Calculated properties

a-InGaZnO4 (cooling rate 270 K/ps), O atom (bonded to 2 In and 2 Zn; 2.54 Å from the defect) at an O vacancy (charge 0; the missing O was bonded to 2 In, 1 Ga and 1 Zn; nearest metals Ga at 1.5 Å, Zn at 2.2 Å, In at 2.3 Å, In at 2.8 Å and Ga at 3.3 Å) by HSE06 on r2SCAN geometries (remark: such values missed their lab check; a learned potential made the glass) -> quadrupole coupling C_Q of ¹⁷O 5.03 MHz